MoReSn2S8 (P3m1), -3% biaxial strain in the (0001) plane
functional: PBE+D3(BJ)
ε⊥ (normal to the (0001) plane): 0.954 %

WMoO₆ (#35), -3% uniaxial strain along [001]
functional: r2SCAN
length of lattice vector a: 10.86 Å
unit-cell parameter b: 10.89 Å
c-axis lattice parameter: 3.795 Å
density: 5.561 g/cc
mean NN distance: 1.776 Å
minimum distance from Mo to its nearest neighbors: 1.752 Å